{"formula": "thermal atomic layer deposition of ruthenium from (p-cymene)(1,3-cyclohexadiene)ruthenium and HCHO on the Ru(0001) surface", "case": "doses: 10 Pa for 2 s then 100 Pa for 10 s, with 5 s purges, chd: 1,3-cyclohexadiene, cymene: p-cymene", "xc": "a mean-field microkinetic model on optB88-vdW//rev-vdW-DF2 (worse than guessing on published processes)", "remark": "this model missed its lab check; the model has no sink for the precursor's carbon, so any that stays limits growth; no growth of Ru, with solid C favoured; that may be false, as this functional puts deposition too far uphill; not yet steady", "net areal density of Ru atoms added per cycle at 100 °C [atoms/nm²]": 0.010}
{"formula": "thermal ALD of RuSi on Ru/Si-terminated CsCl-type RuSi(110) from Ru(CO)5, then SiCl4, then H2", "case": "doses: 10 Pa for 2 s then 100 Pa for 10 s then 100 Pa for 10 s, with 5 s purges", "xc": "a mean-field microkinetic model on r2SCAN+rVV10//rev-vdW-DF2 (worse than guessing on published processes)", "remark": "this model missed its lab check; growth from the precursor alone may be false; the model has no sink for the precursor's carbon, so any that stays limits growth; unlimited, CVD-like growth from an endless supply of gas, off the film's composition, with solid C favoured", "net areal density of Ru atoms added per cycle at 200 °C [atoms/nm²]": 78, "net areal density of Si atoms added per cycle at 200 °C [atoms/nm²]": 1.4, "net areal density of Ru atoms added per cycle at 400 °C [atoms/nm²]": 130000, "net areal density of Si atoms added per cycle at 400 °C [atoms/nm²]": 1.1}